Task: estimate the PBE0-D3(BJ) result for gaseous [TaBr5]2.
Answer: shortest Ta-Br distance (centre to ligand) 2.415 Å, longest Ta-Br distance (centre to ligand) 2.706 Å, intrinsic atomic orbital charge on the central Ta 1.06 e, Bader charge on the central Ta 2.37 e and distance between the two central atoms 4.169 Å